Simulation summary

According to DFT (r2SCAN), ZrTiGa [#194] has an occupation n_4d per Zr atom of 3.2, an occupied Zr 4d band centre relative to E_F of -1.54 eV, an occupation n_3d per Ti atom of 2.8, an occupied Ti 3d band centre relative to E_F of -1.20 eV, an occupation n_4s per Ga atom of 1.2 and an occupied Ga 4s band centre relative to E_F of -6.67 eV.
At the DFT (r2SCAN) level, CaZn6Ge2 [P4/mmm] shows an occupation n_3d per Zn atom of 10, an occupied Zn 3d band centre relative to E_F of -8.09 eV, an occupation n_4s per Ge atom of 1.7, an occupied Ge 4s band centre relative to E_F of -8.97 eV, an occupation n_4p per Ge atom of 3.9 and an occupied Ge 4p band centre relative to E_F of -3.44 eV.
At the r²SCAN+rVV10 level, La3ZnN [#127] shows an occupation n_5d per La atom of 2.1, an occupied La 5d band centre relative to E_F of -1.51 eV, an occupation n_4f per La atom of 0.2, an occupied La 4f band centre relative to E_F of -1.83 eV, an occupation n_3d per Zn atom of 9.9 and an occupied Zn 3d band centre relative to E_F of -6.77 eV.
According to r²SCAN+rVV10, Sn2Se3 (tin sesquiselenide) [#9] has an occupation n_5s per Sn atom of 1.6, an occupied Sn 5s band center relative to the valence band maximum of -6.81 eV, an occupation n_5p per Sn atom of 1.9, an occupation n_4p per Se atom of 4.5 and an occupied Se 4p band center relative to the valence band maximum of -2.67 eV.